Simulation summary

compound, symmetry, case, theory, remark, result
PtCu3, Pm-3m, "V substituting for Pt, 1 in 8", DFT (LDA), doubtful, net spin moment of the cell 2.727 μB
(110) NbMo surface, "Pm-3m, no. 221", slab thickness = 9.0 Å, DFT-r2SCAN, -, mean distance to the nearest neighbour 2.724 Å; distance between the film's outermost nuclei 6.696 Å; shortest distance between two atoms 2.720 Å
MgCdZn2S4, "P3m1, no. 156", "substitutional aluminum on the cadmium site, substituted fraction x = 1/4", AM05, doubtful: it includes the strain energy of another functional's geometry, substitution energy 0.5 eV
Ga2AlN3, "P-4m2, no. 115", "neutral hydrogen interstitial, 48-atom host supercell, chemical potentials taken from the elemental phases", DFT (LDA), doubtful: it includes the strain energy of another functional's geometry, formation energy 2.7 eV
BaCa2LaNi, "P4/mmm, no. 123", "neutral calcium on the lanthanum site, 30-atom simulation cell", r2SCAN+SOC, -, density of states within about 0.4 eV of the Fermi level 0.896 states/eV per atom
(010) NiV2O6 surface, "Amm2, no. 38", slab thickness = 5.3 Å, DFT-PBEsol, -, ionization potential 7.2 eV
(010) RbVO3 surface, "Pbcm, no. 57", slab thickness = 5.7 Å, BLYP, -, electron affinity 2.7 eV
angelellite (Fe4As2O11), -, "substitutional tin on the iron site (site 2 of 2), substituted fraction x = 1/8", r2SCAN+rVV10, not the ground state, calculated widest gap near the Fermi level 0.489 eV; calculated gap between filled and empty levels 0.000 eV